Simulation summary

crystal & symmetry & functional & remark & result \\
\hline
Cd3Mg2Se5 & I-4m2 & optB86b-vdW & - & calculated smallest direct gap 1.195 eV \\
Ga2LaBaGe2 & P-3m1 & WC & doubtful: it includes the strain energy of another functional's geometry & formation energy -0.71 eV per atom \\